| formula | space group | case | method | calculated E_g^dir [eV] |
|---|---|---|---|---|
| Mo3WS2Te6 | Imm2 | -1.5% [100] uniaxial strain | r2SCAN+rVV10 | 0.648 |
| antifluorite sodium selenide | - | - | HSE06@PBE | 2.959 |
| BaSrCaMgSi2O8 | P3m1 | +3% uniaxial strain along [0001] | PBE0@PBE | 7.081 |
| Mg3ZnO4 | Pm-3m | - | PBEsol0 | 5.896 |